Simulation summary

- AlNaK2P2 [Ibam, #72], electrons: r²SCAN+SOC highest power factor over relaxation time (300 K) 8.2 ×10¹⁰ W/(m K² s), highest power factor over relaxation time (600 K) 25 ×10¹⁰ W/(m K² s), highest power factor over relaxation time (900 K) 42 ×10¹⁰ W/(m K² s)